Q: What does DFT-r2SCAN give for a ($\bar{1}$11) twinning interface in monoclinic ZrO$_{2}$ (remark: from thin grains and few k-points, so it can be tenths of an eV off; the two grains' band edges are offset, which narrows the gap; may depend on the cell's size)?
A: The highest occupied state energy referenced to the bulk valence-band maximum is 0.01 eV and the lowest empty level relative to the bulk CBM is 0.10 eV.

Q: What does DFT-r2SCAN give for the Σ5 (430)/(100)[001] asymmetric tilt grain boundary in diamond-cubic Ge (remark: from thin grains and few k-points, so it can be tenths of an eV off; the two grains' band edges are offset, which narrows the gap)?
A: The highest occupied state energy referenced to the bulk valence-band maximum is -0.17 eV and the lowest empty level relative to the bulk CBM is 0.23 eV.

Q: What does DFT-r2SCAN give for an asymmetric Σ3 (771)/(113) [1$\bar{1}$0] tilt boundary in diamond-cubic carbon (remark: from thin grains and few k-points, so it can be tenths of an eV off; the two grains' band edges are offset, which narrows the gap; a lower structure may exist; may depend on the cell's size)?
A: The highest occupied state energy referenced to the bulk valence-band maximum is -0.02 eV and the lowest empty level relative to the bulk CBM is -2.38 eV.

Task: estimate the DFT-PBEsol result for the Σ37 (743)[-111] symmetric tilt grain boundary in diamond-cubic Si (remark: from thin grains and few k-points, so it can be tenths of an eV off; may depend on the cell's size).
Answer: highest occupied state energy referenced to the bulk valence-band maximum -0.11 eV and lowest empty level relative to the bulk CBM 0.13 eV

Task: estimate the DFT-PBEsol result for the Σ7 (321)[-111] symmetric tilt grain boundary in rock-salt MgO (remark: from thin grains and few k-points, so it can be tenths of an eV off; the two grains' band edges are offset, which narrows the gap).
Answer: highest occupied state energy referenced to the bulk valence-band maximum 0.54 eV and lowest empty level relative to the bulk CBM -1.05 eV